DFT results

| compound | symmetry | system | method | bulk modulus [GPa] | lab value |
|---|---|---|---|---|---|
| palladium | - | - | DFT (PBE) | 173 | bulk modulus 189 GPa (fcc) |
| ordered InP$_{0.5}$As$_{0.5}$ | P3m1 | - | MACE-MPA-0 (machine-learned potential) | 59 | - |
| α′-Ag$_{3}$In | Pm-3m | - | SevenNet-0 (machine-learned potential) | 79 | - |
| AuScO2 | R-3m | - | PET-OMAD-S (machine-learned potential) | 148 | - |
| hafnium zirconium vanadium nitride (HfZrVN$_{3}$) | Imm2 | - | MACE-MPA-0 (machine-learned potential) | 242 | - |
| GePb$_{5}$C$_{5}$Sn | Cm | - | MACE-MPA-0 (machine-learned potential) | 76 | - |
| gallium monophosphide | P6$_{3}$/mmc | - | GFN1-xTB (tight binding) | 77 | GaP (F-43m): bulk modulus 88.3 GPa |
| CrMoN2 | Pmm2 | - | DFT (PBEsol) | 374 | - |
| CaGaScN2 | R3m | - | PET-MAD-S 1.6 (machine-learned potential) | 110 | - |
| InScO3 | P63/mmc | - | DFT (PBE) | 152 | - |
| ZnO | R-3m | on the lattice of NiO | DFT (PBEsol) | 301 | unstrained ZnO (P63mc): bulk modulus 144.7 GPa (optical interferometry) |
| fluorite-type cobalt disilicide | Fm-3m | - | DFT (PBE) | 178 | CoSi2 (Fm-3m): bulk modulus 158 GPa (298 K, 660 A film on Si(100), from fitted C11 and C12, Brillouin scattering) |